First-principles data

PtNi5 in P-6m2, on the lattice of CoNi5 by OFR2 -> magnetic moment per atom 0.58 μB/atom
LuMg2Y3 in #123 by DFT (PBEsol) -> frequency of the lowest Γ-point optical mode (negative values denote imaginary frequencies) 66.69 1/cm
CaCu2P in #119 by r2SCAN meta-GGA -> K0 81 GPa
SnPbGe4S2Te4 in Cm by r2SCAN meta-GGA -> ΔEf -0.19 eV per atom
BiCl6InLi2 in #148 by r2SCAN meta-GGA (remark: without LO-TO splitting) -> highest Γ-point phonon frequency 274 1/cm
Ca4KSb3 in #123 by HSE06 hybrid DFT -> calculated Eg (direct) 0.930 eV, hole eff. mass (directional harmonic avg.) 0.356 m₀, elastic stiffness c11 42.99 GPa, elastic stiffness c12 8.46 GPa, elastic stiffness c13 3.16 GPa, elastic stiffness c33 20.10 GPa
BaISe in #12 by DFT (PBEsol) -> maximum zone-centre vibrational frequency of the computational cell 272.4 1/cm
LaY2NO2 in P-3m1 by MACE-MPA-0 (machine-learned potential) (remark: without LO-TO splitting) -> highest Γ-point phonon frequency 439 1/cm
InGaBP3 in P3m1, -2% uniaxial strain along [0001] by AM05 -> E_strain 4.588 meV per atom, uniaxial tensile stress (negative in compression) -3.865 GPa
GaLa2Pd in #123 by DFT (PBEsol) -> electronic density of states near the Fermi level (within about 0.2 eV) 0.659 states/eV per atom, ⟨vF⟩ 3.694 10⁵ m/s, modulus of rigidity (Hill average) 18.63 GPa, E_Hill 51.17 GPa, elastic stiffness c11 93.49 GPa, elastic stiffness c12 48.88 GPa
Al2AsIn3N4 in #160, (10-10) in-plane biaxial strain of -3% by HSE06 hybrid DFT -> calculated E_gap 0.00 eV
YSc2InN4 in P4mm, +1.5% biaxial strain in the (001) plane by DFT (PBEsol) -> volume per atom 12.6 Å³/atom
HfMg3N6TiZr in #5 by DFT (PBEsol) -> polycrystalline P-wave velocity 7.933 km/s, aggregate shear-wave velocity VS 4.819 km/s, elastic Debye temperature θD 718.9 K
ordered W0.5Mo0.5Co in #65 by vdW-DF2 -> ΔEf 0.03 eV per atom
LaTi2Si4 in I4/mmm by SCAN -> electronic density of states near the Fermi level (within about 0.2 eV) 0.403 states/eV per atom
AlAuScZn in #216 by DFT (PBEsol) -> electronic density of states near the Fermi level (within about 0.2 eV) 0.294 states/eV per atom, ⟨vF⟩ 8.108 10⁵ m/s, modulus of rigidity (Hill average) 35.98 GPa, E_Hill 97.63 GPa, elastic stiffness c11 135.6 GPa, elastic stiffness c12 102.4 GPa